AlB2-type vanadium diboride (P6/mmm) by r2SCAN -> magnetization M 0.00 μB per atom